Calculations on the reaction N-H* + SiHCl3 → N-SiHCl2* + HCl (first ligand exchange) on β-Si3N4 (0001) surface with NH2 and NH densities of 6.0 and 6.0 nm⁻², respectively (1.50 nm² slab cell) with transition-state theory on rev-vdW-DF2//r2SCAN+rVV10 (remark: r2SCAN+rVV10 missed its lab check on barriers; a lower path may exist) yield a log10 of the rate constant of crossing the barrier in s⁻¹ (from the adsorbed state, 300 °C) of 10.0 and a log10 of the rate constant of crossing the barrier in s⁻¹ (from the adsorbed state, 400 °C) of 10.3.
Calculations on the reaction O-SiHCl2* + O3 → O-SiCl2(OOOH)* (oxidant's insertion; following O-H* + SiHCl3 → O-SiHCl2* + HCl; the grafted Si is bonded to one O of the surface) on OH-terminated α-cristobalite SiO2(101), 4.9 single SiOH/nm² (1.63 nm² slab cell) with transition-state theory on ωB97M-V//r2SCAN+rVV10 (remark: not checked against measurements; one determinant describes ozone poorly) yield a log10 of the rate constant of crossing the barrier in s⁻¹ (from the adsorbed state, 300 °C) of 5.3 and a log10 of the rate constant of crossing the barrier in s⁻¹ (from the adsorbed state, 400 °C) of 6.3.
With transition-state theory on HSE06-D3(BJ)//r2SCAN+rVV10 with a ωB97M-V cluster correction, we obtain for the reaction Si-H* + BCl3 → Si-Cl* + BHCl2 (ligand's swap with surface hydrogen) on Si(100)-(2×1):H (one H per dimer atom) (periodic cell with a 1.18 nm² cross section) (remark: not checked against measurements) a log10 of the rate constant of crossing the barrier in s⁻¹ (from the adsorbed state, 300 °C) of 5.5 and a log10 of the rate constant of crossing the barrier in s⁻¹ (from the adsorbed state, 400 °C) of 6.4.